Calculated properties

slab model of the tetragonal HfO₂ (101) surface (P42/nmc, free-standing, 5 cation layers), reference cell for hkl: 3.6 × 3.6 × 5.2 Å, adsorbate loading per face: 2 H₂O per 45 Å²
functional: r2SCAN+rVV10
remark: the same calculation in HSE06 missed its lab check; it may have no barrier to the lower form; sensitive to the arrangement of H; only metastable; the k-mesh can miss a band edge
ionisation energy (from the bulk band edge, mean of both faces): 7.38 eV

a free-standing (011) film of 3 cation layers cut from polar orthorhombic (Pca21) Hf0.5Zr0.5O2, polar axis c, Hf and Zr in alternate planes, bare, faces named by its polarization as cut
functional: one-shot HSE06 on r2SCAN+rVV10 orbitals and geometries
remark: not checked against measurements; the film left that phase as it relaxed, and what it became depends on the search; the k-mesh can miss a band edge
ionisation energy (polarization's positive face): 6.96 eV
ionisation energy (polarization's negative face): 8.38 eV
electron affinity (polarization's positive face): 1.66 eV
electron affinity (polarization's negative face): 3.08 eV
theoretical band gap (counting any surface states): 5.30 eV

a free-standing (101) film of 4 cation layers cut from polar orthorhombic (Pca21) ZrO2, polar axis c, with 1 × (F⁻ added on the positive face and O replaced by F on the negative face) per 37 Å² cell
functional: HSE06 on r2SCAN+rVV10 geometries
remark: not checked against measurements; the k-mesh can miss a band edge
ionisation energy (polarization's positive face): 7.57 eV
ionisation energy (polarization's negative face): 8.28 eV
electron affinity (polarization's positive face): 2.40 eV
electron affinity (polarization's negative face): 3.10 eV
theoretical band gap (counting any surface states): 5.17 eV